Calculated properties

PBEsol predicts that tetragonal MgZnGeS4 in I-4 (with the lattice vectors of CdZnGeS4) has an ε_s of 8.7.
r²SCAN predicts that orthorhombic Zr2CrIr in Cmmm has a unit cell dimension a of 4.635 Å, a lattice parameter b of 4.637 Å, a unit cell dimension c of 6.555 Å, a ρ_calc of 10.06 g/cm3, an average nearest-neighbor distance of 2.837 Å and an average distance d_avg from Ir to the 14 nearest atoms of 3.028 Å.
HISS+SOC predicts that rhombohedral Te2P2S in R-3m has a calculated E_g^dir of 0.971 eV.
GW (G0W0 from PBEsol) predicts that TlCdRhCl6 in P312 (-1% biaxial strain in the (10-10) plane) has a calculated energy band gap of 3.19 eV.
In experiments on unstrained ZnSe (zincblende, F-43m), the density is 5.27 g/cm³. r²SCAN predicts that zinc-blende ZnSe in F-43m (uniaxially strained by -0.5% along [110]) has a ρ_calc of 5.286 g/cm3, an average nearest-neighbor distance of 2.450 Å, a minimum first-shell distance around Se of 2.450 Å, a distance from selenium to the furthest atom in its first coordination sphere of 2.452 Å and an average strain perpendicular to the loading direction of 0.143 %.
SevenNet-0 (machine-learned potential) gives IrRhPt10 in I4/mmm (at 1.5 GPa) a lowest optical-branch frequency at the BZ center (negative for an imaginary mode) of 42.46 cm^-1.
rev-vdW-DF2 predicts that rhombohedral RbRhSe2 in R3m has a directional harmonic mean hole mass ⟨1/m_h*⟩⁻¹ of 1.262 m_e.
PBEsol+DMFT gives trigonal ZrTi2Te6 in P-31m a highest long-lived on-site d-electron moment in the paramagnetic (PM) phase of 0.117 μB, a highest instantaneous on-site magnetic moment of the d electrons of 1.534 μB and a mass enhancement m*/m of 1.113.
PBEsol+SOC gives orthorhombic Mn2SnTe4 in Cmmm (remark: not the ground state) a density of states N(E) averaged over approximately E_F ± 0.2 eV of 0.396 states/eV per atom, a maximum spin magnetic moment on a single atom of 4.030 μB and a maximum on-site orbital magnetic moment (absolute value) of 0.051 μB.
evGW0@r²SCAN predicts that monoclinic AgInGeTe2S2 in C2 has a calculated energy band gap of 1.75 eV.
optB88-vdW predicts that CaZn4Si3 in P4/mmm has an atomic volume of 17.9 Å³ per atom.
rev-vdW-DF2 gives orthorhombic CaPdRuSiGe in C222_1 a compression modulus of 108 GPa.
LDA (VWN) gives tetragonal Ti3RuAg4 in P4/mmm a magnetic moment per atom of 0.07 μ_B/atom.
HSE03 predicts that rhombohedral magnesium fluorosilicate (MgSiF6) in R-3 (remark: doubtful) has a directional harmonic mean hole mass ⟨1/m_h*⟩⁻¹ of 3.983 m_e.
r²SCAN+rVV10 predicts that hexagonal Mg2IrAl3 in P6_3/mmc has an atomic volume of 16.5 Å³ per atom.
In the lab, unstrained BiFeO3 (R3c) shows an ordered moment of 3.8 μB (for Fe, approximate). HSE06 gives alpha-bismuth ferrite ((10-10) biaxial strain, ε_∥ = +2%, ε_⊥ = 0) a calculated E_g^dir of 3.673 eV, a maximum spin magnetic moment on a single atom of 4.069 μB, a strain energy per atom of 5.818 meV/atom and a mean in-plane normal stress in the tension-positive convention of 3.558 GPa.